Computed values

compound  space group  case  expt.  theory  remark  result
ordered Cd0.75Hg0.25Te  Pm  under uniaxial strain of -1.5% in the [010] direction  -  optB88-vdW  -  mean atomic volume 37 A^3/atom
BTO  Amm2  under uniaxial strain of +4.5% in the [100] direction  unstrained BaTiO3 (phase not stated): electron mass 10 m_e (smallest effective mass, slightly oxygen-deficient)  LDA  -  average electron effective mass 0.90 m_e
ordered InP0.375As0.625  Pm  Pm chemical order, 42% hetero-pairs  -  HSE06  -  computed lowest direct bandgap 0.717 eV
InGaPSb  Pmm2  (001) in-plane biaxial strain of +1%  -  B3PW91  doubtful: the run may have ended in a false, metastable or unconverged electronic or spin state  computed bandgap energy 0.3 eV
In2Ga2AlN5  C222_1  -  -  PBE  -  unit cell dimension a 4.701 Å; cell length b 23.74 Å; unit cell dimension c 4.701 Å; density 5.902 g cm⁻³; mean nearest-neighbour distance 2.006 Å; minimum first-shell distance around N 1.921 Å
ilmenite-type MgSnO3  R-3  -  -  r2SCAN  -  mean atomic volume 11 A^3/atom
Cs2PbGeBr6  P4/mmm  constrained to the Cs2PbGeI6 lattice  -  HSE03  -  computed bandgap energy 2.2 eV
CrIr3B4  P6_3/m  -  -  PBE  -  E_form -0.2 eV/atom
ordered Zr0.8Hf0.2N  R-3m  -  -  SevenNet-l3i5 (machine-learned potential)  -  lowest optical phonon frequency at Γ (imaginary shown as negative) 82.06 1/cm
lithia  Fm-3m  (001)-plane biaxial strain: +3.6%, cell clamped out of plane  -  SevenNet-l3i5 (machine-learned potential)  -  strain energy Es 13.43 meV per atom; mean in-plane stress σ∥ (positive = tensile) 6.667 GPa
ordered Si0.5Sn0.5  Fm-3m  -  -  vdW-DF-cx  -  DOS near EF (about ±0.2 eV) 0.529 states/eV per atom; average Fermi velocity 12.70 10⁵ m/s; E − E(R-3m) 31.56 meV per atom
Cr2Tl  I4/mmm  (001) in-plane biaxial strain of -1.5%  -  r2SCAN  -  mean atomic volume 15 A^3/atom
BaSrSb  Imm2  -  -  MACE-MPA-0 (machine-learned potential)  -  lowest optical phonon frequency at Γ (imaginary shown as negative) 40.69 1/cm
Ge4SSeTe2  Pm  -  -  rev-vdW-DF2  -  minimum first-shell distance around Te 2.775 Å; maximum first-shell Te–neighbour separation r_max 2.837 Å
La3ScO6  P3m1  -  -  r2SCAN  -  average electron effective mass 1.41 m_e
Cs2NaBiF6  P4/mmm  -  -  PET-MAD-S 1.6 (machine-learned potential)  -  E_form -2.8 eV/atom